Computed values

DFT (LDA) predicts that Mg3ZnI8 (P-3m1) has a cell volume per atom of 30.7 Å³/atom.
DFT (r2SCAN) gives Hg replacing Al (Hg_{Al}) (site 1 of 4) in Al4C5HfZr (Cm) (1-in-12 replacement) a substitutional energy of 5.75 eV.
DFT (r2SCAN) predicts that Te substituting for S in lautite (CuAsS) (Pnma) (1 in 8) has a substitutional energy of 0.81 eV.
HSE06@PBE gives the (111) surface of cubic SrF2 (Fm-3m) (13.3 Å film) an ionization potential of 9.53 eV. When SrF2 (Fm-3m) is measured, the ionisation energy is 10.96 eV (printed as work function, counted from valence band top).